DFT results

Formula & Case & Method & Remark & Result \\
\hline
interstitial H in amorphous InGaZnO4 (cooled at 3 K/ps) & mean over 4 sites with 2 Zn around the site & HSE06 & a learned potential made the glass; probably too shallow; leaves out levels buried in the valence band & Kohn-Sham eigenvalue of the occupied H state minus E$_{CBM}$ (q = -1) -1.81 eV \\
water attack facilitated by HF(aq) on the SiN_x model cluster Si(NHSiH$_{3}$)$_{2}$F-NHSiH$_{3}$ with rupture of the Si–N bond & 3 further explicit waters, etchant at 1 mol/L, associative path & r²SCAN-D4/SMD//B3LYP-D4 & this method missed its lab check & free energy of the third transition state (Si-N bond breaking) with respect to the isolated reactants at 25 °C 26.2 kJ mol⁻¹; ΔG(separated reactants → product complex) at 25 °C -18.4 kJ mol⁻¹ \\